According to harmonic transition-state theory on r2SCAN+rVV10//rev-vdW-DF2, *CHOH → *HCO + *H on theta-CuAl2(001) (Al-terminated) (remark: the same calculation in rev-vdW-DF2 missed its lab check on barriers) has a 200 °C forward rate constant, log10(k/s⁻¹) of 5.9, a 300 °C forward rate constant, log10(k/s⁻¹) of 7.1, a 400 °C forward rate constant, log10(k/s⁻¹) of 8.0 and a 300 °C reverse rate constant per site at unit coverages, log10(k/s⁻¹) of 3.7.